Simulation summary

A 2D sheet of tin monoxide (-2% biaxial strain in its plane) was studied in GGA-PBEsol, where its strain-induced change in total energy equals 7.623 meV atom⁻¹ and its mean normal membrane stress (tension positive) equals -1.774 N/m.